Calculated properties

According to DFT (LDA), MnCoNi₆ [P4/mmm] (+3% uniaxial strain along [001]) has a density of states within about 0.2 eV of the Fermi energy of 1.294 states/eV per atom, a spin polarization around the Fermi energy of -59.25 % and a maximum site-projected spin moment of 3.130 μ_B.
At the DFT-PBEsol level, Ti₂SnMoS₈ [C2/m] shows a V/N of 20 A^3/atom.
At the DFT-PBEsol level, Sr₂BiNbO₆ [P4/mmm] shows an a of 4.229 Å, a cell length c of 8.413 Å, a density ρ of 6.325 g/cm3 and an average distance from each atom to its closest neighbor of 2.222 Å.
At the DFT (LDA) level, Sc6Se2Te7 [C2/m] (remark: doubtful) shows an electron band mass of 0.54 mₑ.